Calculated properties

trigonal TiTa₂W₃N₆ in P3m1, No. 156 was studied in HSE06, where its volume equals 10.2 Å^3/atom. tetragonal FeCu₄S₄ in I4̄2m, No. 121 was studied in WC, where its volume equals 16.4 Å^3/atom. Within RPA@r²SCAN, TiAuIn in F-43m is found to have a ΔEf of -0.30 eV atom⁻¹. Within HISS, monoclinic TiRhCu in C2/c, No. 15 is found to have a volume of 13.7 Å^3/atom. Ti2MoAu in Fm-3m was studied in EAM (force field), where its bulk modulus K equals 147 GPa. trigonal KCdSbCl₆ in P312, No. 149 (-3% (0001) biaxial strain) was studied in HISS+SOC (remark: without LO-TO splitting), where its maximum zone-center phonon frequency (no LO-TO splitting) equals 262 cm^-1. Within PBEsol, orthorhombic CuAg in Pmmn, No. 59 is found to have an electronic density of states near the Fermi level (within about 0.2 eV) of 0.321 states/eV per atom, a Fermi-surface average of vF of 10.14 10⁵ m/s, a Voigt–Reuss–Hill shear modulus of 34.93 GPa, a modulus of elasticity (Hill average) of 96.47 GPa, an isotropic Poisson ratio (VRH) of 0.381 and a polycrystalline longitudinal sound velocity of 4.257 km s⁻¹. cubic SrCaSc₄O₈ in F4̄3m, No. 216 (under biaxial strain of +2.25% in the (110) plane, other dimensions fixed) was studied in PET-OMat-S (machine-learned potential) (remark: without LO-TO splitting), where its maximum zone-center phonon frequency (no LO-TO splitting) equals 587 cm^-1. Within r²SCAN+rVV10, trigonal SiGeS₂Se₂ in P3̄m1, No. 164 is found to have a ΔEf of -0.39 eV atom⁻¹. Within MACE-MPA-0 (machine-learned potential), triclinic In₄AlGaN₄Sb₂ in P1, No. 1 is found to have a ΔEf of -0.08 eV atom⁻¹. Within HISS, monoclinic HgPb₃S₂Te₂ in Cm, No. 8 is found to have a hole effective mass (harmonic mean over directions) of 0.706 m_0. TaAl in P21/m was studied in HSE06, where its electronic density of states near the Fermi level (within about 0.2 eV) equals 0.341 states/eV per atom and its Fermi-surface average of vF equals 5.704 10⁵ m/s. Within PBEsol, Au4SiP in R-3m is found to have a volume of 17.8 Å^3/atom. Within HSE06, monoclinic MgCdZn₃SSe₄ in Cm, No. 8 is found to have a largest normal-mode wavenumber at the simulation cell's Brillouin-zone center of 314.4 cm^-1 and an excess enthalpy over a mechanical mixture of Cm Mg₂Zn₃SSe₄ and Cm Cd₂Zn₃SSe₄ of 5.606 meV atom⁻¹. Within PBEsol, orthorhombic CdZn₅O₆ in C222, No. 21 (constrained to the MgZn₅O₆ lattice) is found to have a theoretical smallest direct gap of 0.362 eV. Within r²SCAN+D3(BJ)-ATM, tetragonal Mg₂GeSiN₄ in I4̄, No. 82 is found to have an εs of 8.5. tetragonal SnSi₅ in I4̄m2, No. 119 was studied in PET-OMAD-S (machine-learned potential), where its ΔEf equals 0.08 eV atom⁻¹. rhombohedral Rb₅CuSb₂ in R3̄m, No. 166 was studied in CAM-B3LYP, where its theoretical band-gap energy equals 3.65 eV. trigonal Ga₂AlP₂As in P3̄m1, No. 164 was studied in r2SCAN, where its elastic constant C33 equals 156.7 GPa, its elastic constant C44 equals 45.04 GPa, its isotropic Poisson ratio (VRH) equals 0.292, its polycrystalline longitudinal sound velocity equals 5.669 km s⁻¹, its aggregate shear-wave velocity VS equals 3.072 km s⁻¹ and its Debye temperature from elastic constants equals 394.8 K. Within PET-OMat-S+D3(BJ) (machine-learned potential), orthorhombic MgThN₂ in Pmmn, No. 59 is found to have a ΔEf of -1.36 eV atom⁻¹. Within r2SCAN, tetragonal LaRu₂Si₂N in I4/mmm, No. 139 (-3% strain applied along the [110] axis) is found to have a unit cell dimension a of 4.049 Å, a c of 11.59 Å, a density ρ of 7.189 g/cm^3, an average distance from each atom to its closest neighbor of 2.117 Å, a shortest Si–X distance (X in the first shell) of 1.740 Å and a first-shell Si bond distance (max.) of 1.740 Å. In experiments on unstrained CaS (NaCl structure, Fm-3m), the smallest direct gap is 5.34 eV (2 K, at X). hexagonal CaS in P6₃/mmc, No. 194 (-1% strain applied along the [112̄0] axis) was studied in LDA, where its theoretical smallest direct gap equals 2.536 eV. Within PET-OMAD-S+D3(BJ) (machine-learned potential), In5As3Sb2 in I-4m2 is found to have an elastic constant C44 of 31.23 GPa, an isotropic Poisson ratio (VRH) of 0.320, an empirically estimated Vickers hardness of 3.284 GPa, a polycrystalline longitudinal sound velocity of 3.751 km s⁻¹, an aggregate shear-wave velocity VS of 1.931 km s⁻¹ and a Debye temperature from elastic constants of 207.9 K. Within PBEsol+DMFT, tetragonal Ti₂ZrNi₄Sb₄ in I4̄2m, No. 121 (shear strain of +4.5% between the [100] and [001] directions) is found to have a long-time d-shell moment in the paramagnet (maximum over sites) of 0.006 μB and a maximum instantaneous local moment of a d shell of 1.624 μB.